Within r2SCAN meta-GGA, a neutral O vacancy in CaCu3Ti4O12 (Im-3) (O-rich) is found to have a defect formation energy of 3.69 eV.
Within r2SCAN meta-GGA, AgZnF4 (P21/c) is found to have a density of 5.33 g/cm³, an energy above competing phases of 25 meV/atom and a cohesive energy of 3.24 eV/atom.
BeLi5NaTe4 (C2/c) was studied in r2SCAN meta-GGA, where its distance from the electrons' edge to the other spin's equals 0.00 eV, its electrons' distance to the next band at their edge equals 0.07 eV, its holes' least distance to the next band, among the states near their edge equals 0.00 eV, its hole mass in the lightest direction equals 0.69 mₑ, its hole mass in the heaviest direction equals 1.45 mₑ and its distance from the holes' edge to the other spin's equals 0.00 eV.
Within r2SCAN meta-GGA, AgGa7Gd8O24 (P1) (remark: the magnetic order is undecided) is found to have a net moment of 0.00 μB per atom.